PET-OMat-S (machine-learned potential) predicts that a Pb atom occupying a Ta lattice site (Pb(Ta)) in C2NbTa (No. 123) (site fraction 1/8) has a substitution energy of 7.69 eV.

PBE gives a vanadium atom occupying a Si lattice site (site 2 of 3) in 6H-CSi (site fraction 1/24) a substitution energy of 2.22 eV.

PBEsol+D3(BJ) gives a Cl atom occupying a Se lattice site (Cl(Se)) in zinc blende CdSe (No. 216) (site fraction 1/16) (remark: doubtful: it includes the strain energy of another functional's geometry) a substitution energy of 0.25 eV.

PET-OMat-S (machine-learned potential) predicts that a Ni atom occupying a Rh lattice site (Ni(Rh)) in MoRh (No. 166) (biaxial ε∥ = -1% in (0001) ({111} in cubic indices), 1/16 substitution) has a substitution energy of 0.36 eV.

r2SCAN predicts that a Sb atom occupying a Sn lattice site (Sb(Sn)) in Ge6SiSn (No. 156) (site fraction 1/4) has a substitution energy of 0.55 eV.

MACE-MPA-0+D3(BJ) (machine-learned potential) gives Sb substituting for Zn in MgZnO2 (P4/mmm) (under +3% of biaxial strain in the (001) plane, 1 in 8) a substitution energy of 3.40 eV.

PBE+D3 gives a Br atom occupying a Cl lattice site (Br(Cl)) in ClNa (site fraction 1/16) (remark: doubtful: it includes the strain energy of another functional's geometry) a substitution energy of 0.39 eV.

PBEsol gives a B atom occupying a Si lattice site (B(Si)) (next to 4 Si) in Ge3Si4Sn (No. 156) (site fraction 1/16) a substitution energy of 0.78 eV.

PBEsol predicts that a B atom occupying a Ge lattice site (B(Ge)) (site 3 of 6) in CGe6Si (No. 156) (site fraction 1/24) has a substitution energy of 0.20 eV.

RPBE gives Ba substituting for Sr in SrAl4 (I4/mmm) (1 in 5) (remark: doubtful: it includes the strain energy of another functional's geometry) a substitution energy of 0.01 eV.

PET-OMat-S+D3(BJ) (machine-learned potential) predicts that a vanadium atom occupying a Ti lattice site (site 2 of 3) in C2SiTi (No. 156) (site fraction 1/12) has a substitution energy of 0.31 eV.

PBEsol predicts that a Pd atom occupying an Au lattice site (Pd(Au)) in aurostibite (AuSb2) (site fraction 1/8) has a substitution energy of -0.85 eV.

WC predicts that a Ba atom occupying a Sr lattice site (Ba(Sr)) in Ag2Ge2Sr (No. 139) (site fraction 1/5) (remark: doubtful: it includes the strain energy of another functional's geometry) has a substitution energy of 0.08 eV.

MACE-MPA-0 (machine-learned potential) predicts that a Hg atom occupying an In lattice site (Hg(In)) in Ga2InN6Sc3 (No. 8) (site fraction 1/4) has a substitution energy of 2.11 eV.

PBEsol gives a N atom occupying a C lattice site (N(C)) in CGeHfW (No. 160) (site fraction 1/7) a substitution energy of -0.62 eV.

SevenNet-l3i5+D3(BJ) (machine-learned potential) gives Bi substituting for Sn in TiSnS4 (P3m1) (1 in 4) a substitution energy of 1.17 eV.

PBEsol gives a Cd atom occupying an In lattice site (Cd(In)) in Cu2InO4Sc (No. 10) (site fraction 1/4) a substitution energy of 1.71 eV.

PBE predicts that a Se atom occupying a Te lattice site (Se(Te)) in CdHgSTe (No. 160) (site fraction 1/7) (remark: doubtful: it includes the strain energy of another functional's geometry) has a substitution energy of -0.39 eV.

vdW-DF-C09 gives a Bi atom occupying a Sn lattice site (Bi(Sn)) in 2H-S2Sn (-2.4% (0001) epitaxial strain, dopant fraction 1/9) (remark: doubtful: it includes the strain energy of another functional's geometry) a substitution energy of 1.55 eV.

LDA gives a Si atom occupying a Bi lattice site (Si(Bi)) in BiSbTe3 (No. 160) (site fraction 1/7) (remark: doubtful: it includes the strain energy of another functional's geometry) a substitution energy of 1.11 eV.

LDA predicts that substitutional B (B(C)) (site 1 of 2) in hexagonal graphite (C) (site fraction 1/36) (remark: doubtful: it includes the strain energy of another functional's geometry) has a substitution energy of 1.21 eV.

PBE predicts that an Au atom occupying a Pt lattice site (Au(Pt)) in NiAs-type PtSb (site fraction 1/16) has a substitution energy of 0.79 eV.

PBE+D3(BJ) predicts that Ta substituting for Zr in ZrCl3 (P63/mcm) (1 in 6) has a substitution energy of 3.01 eV.

PET-OMat-S (machine-learned potential) gives a N atom occupying a S lattice site (N(S)) in CdMgSSe (No. 25) (site fraction 1/8) a substitution energy of 2.87 eV.

PW91 gives a Bi atom occupying a Zr lattice site (Bi(Zr)) in Ba2O6TiZr (No. 225) (site fraction 1/4) (remark: doubtful: it includes the strain energy of another functional's geometry) a substitution energy of 8.84 eV.

PBEsol predicts that a Cl atom occupying an O lattice site (Cl(O)) in sinoite (N2OSi2) (site fraction 1/6) has a substitution energy of 6.43 eV.

WC gives a Ga atom occupying a Si lattice site (Ga(Si)) (site 5 of 9) in GeSi9 (No. 160) (site fraction 1/36) (remark: doubtful: it includes the strain energy of another functional's geometry) a substitution energy of 0.73 eV.

optB88-vdW gives a Ga atom occupying a Sn lattice site (Ga(Sn)) in PtS2Se2Sn (No. 6) (site fraction 1/4) (remark: doubtful: it includes the strain energy of another functional's geometry) a substitution energy of 0.21 eV.

PBEsol gives a Br atom occupying a S lattice site (Br(S)) (site 2 of 3) in S4Se4Sn3Ti (No. 8) (site fraction 1/8) a substitution energy of -0.89 eV.

AM05 predicts that an O atom occupying a N lattice site (O(N)) (site 2 of 6) in Al2GaIn3N6 (No. 1) (site fraction 1/12) (remark: doubtful: it includes the strain energy of another functional's geometry) has a substitution energy of -1.75 eV.

MACE-MPA-0 (machine-learned potential) gives Sb substituting for Te (site 1 of 3) in Cd5Hg2SeTe6 (Imm2) (1 in 12) a substitution energy of 1.02 eV.

PBEsol gives a Hf atom occupying a Nb lattice site (Hf(Nb)) in AsNbPTa (No. 7) (site fraction 1/8) (remark: doubtful: it includes the strain energy of another functional's geometry) a substitution energy of -0.21 eV.